Calculated properties

Sr2Pb4Sb3As (Cm) / DFT-HSE06 (remark: doubtful) / electron effective mass m* 0.17 m_e
IrRhZnSi (F-43m) / AM05 / V/N 13 Å³ per atom
Na₂CdGeSe₃S (Cm) / DFT-PBEsol / calculated bandgap 1.4 eV
InGa4PAs4 (R3m) / HSEsol / calculated bandgap 0.9 eV
RbLiWO4 (I-4) / DFT-r2SCAN (remark: without LO-TO splitting) / top zone-centre optical mode 962 cm⁻¹
PbBr3 (C2/m) / GW (G₀W₀@HSE06) / calculated bandgap 3.7 eV
Ba₂Lu₂Ag₂SeS₅ (Cm) / DFT-PBEsol / electron effective mass m* 0.42 m_e
ordered Ba₀.₅Ca₀.₅ (R3̄m) / SOGGA11 / V/N 63 Å³ per atom
LaCuTe (P-6m2) / PET-OMat-S (machine-learned potential) (remark: without LO-TO splitting) / top zone-centre optical mode 182 cm⁻¹
Ga3AlP2Sb2 (Cmm2), +4.5% uniaxial strain along [001] / GW (G₀W₀@HSE06) / calculated bandgap 0.9 eV
CsScSeTe (R3m) / DFT-HSE06 / calculated minimum direct band gap 2.064 eV
barium tin lead germanide (Ba₆SnPb₂Ge₃) (C2) / DFT-r2SCAN / ρ 5.845 g cm⁻³ / average nearest-neighbor distance 3.215 Å / cell length a 10.58 Å / lattice constant b 12.36 Å / cell parameter along the c axis 6.981 Å / angle between the a and c axes of the conventional cell 101.5 °
Ta₅W₄ intermetallic (P3̄m1) / DFT-r2SCAN / ρph(300 K) in the ab plane 9.359 uOhm cm / 300 K lattice-scattering resistivity along c 12.18 uOhm cm / electron-phonon mass enhancement parameter λ 0.448 / electron mean free path at 300 K 8.590 nm
CdPbSSe (P3m1) / DFT-r2SCAN / orientationally averaged effective hole mass (harmonic average) 1.080 m_e
CrFe2GaC (P4/mmm) / DFT-HSE06 / calculated bandgap 0.0 eV
Cd₄Zn₃S₆Se (R3m) / DFT-PBEsol / orientationally averaged effective hole mass (harmonic average) 0.393 m_e / G_VRH 21.77 GPa / Young's modulus E in the Hill approximation 58.71 GPa / single-crystal elastic constant C11 95.63 GPa / single-crystal elastic constant C12 46.36 GPa